Within WC, γ′-Fe4N [Pm-3m] is found to have a density of states N(E) averaged over approximately EF ± 0.2 eV of 1.319 states/eV per atom, a spin polarisation of the electronic states near the Fermi level of -34.41 % and a highest spin moment of any atom of 2.869 μB. Experiment gives it an ordered moment of 3 μB (for Fe, corner site).

Within PBEsol, LiIrIn2 [#225] is found to have a density of states N(E) averaged over approximately EF ± 0.2 eV of 0.365 states/eV per atom, a Fermi-surface average of vF of 8.978 10⁵ m/s, a modulus of rigidity (Hill average) of 43.85 GPa, a VRH Young's modulus of 117.2 GPa, an elastic constant C11 of 143.8 GPa and an elastic constant C12 of 106.8 GPa.

ZnB4Ge [#47] (in the unit cell of ZnB4Sn) was studied in LDA, where its density of states N(E) averaged over approximately EF ± 0.2 eV equals 0.245 states/eV per atom.

Within rev-vdW-DF2, WTaSe4 [#187] is found to have a density of states N(E) averaged over approximately EF ± 0.2 eV of 0.436 states/eV per atom.